r2SCAN+rVV10 gives the reaction O-H* + O-P(NMe2)2* → (O)2P(NMe2)* + HNMe2 (later ligand exchange; following O-H* + P(NMe2)3 → O-P(NMe2)2* + HNMe2; the grafted P is bonded to one O of the surface) on OH-covered a-SiO<sub>2</sub> with 4.1 OH sites per nm² (1.45 nm² supercell) (remark: one patch of a glass that a learned potential made) a highest occupied level of the slab relative to the vacuum level before the reaction of -5.68 eV, a pre-reaction slab LUMO (vs. vacuum) of -1.12 eV and a change in the supercell dipole moment along the outward surface normal from the pre-reaction surface to the TS of 0.18 e Å.